crystal, symmetry, system, theory, remark, computed minimum vertical band gap [eV]
ordered Ge0.5Sn0.5S2, I-4, -, TASK, -, 3.317
ordered Ge0.25Si0.75, P3m1, -, DFT-HSE06, -, 1.384
ScZnRhO4, Imma, +0.75% biaxial strain in the (100) plane, evGW0@r²SCAN, -, 2.430
Ba3SrAg4Se6, Cm, "-1.5% biaxial strain in the (100) plane, other dimensions held", B3PW91, -, 2.364
BaSrSn2N4, I-4, +1% uniaxial strain along [110], r²SCAN+rVV10, -, 1.653
Rb4SSe, R-3m, on the lattice of Cs4SSe, DFT (LDA), -, 1.453
thorium nitride bromide (ThNBr), P4/nmm, -1.5% biaxial strain in the (001) plane, M05, -, 5.104
Ge13C, I-4m2, -, HISS, doubtful, 0.360
InGa5PAs5, P3m1, -, r²SCANh+SOC, -, 0.991
CuGeSiP3, Cm, -, DFT-HSE06, doubtful, 0.420
CsNa2SbO4, I-42m, -, TASK, -, 4.439
MgZn5Te6, Pmm2, -, DFT-HSE06, -, 2.328
Sn2PbSiO8, Cmmm, on the lattice of Sn2GeSiO8, B1WC, -, 2.964
CsAgPbF6, P312, -, DFT-r2SCAN, -, 1.662
ordered Sc0.5In0.5N, R-3m, -, HSEsol, -, 2.616
GaAl3As3Sb, Cm, -, DFT-HSE06, -, 1.706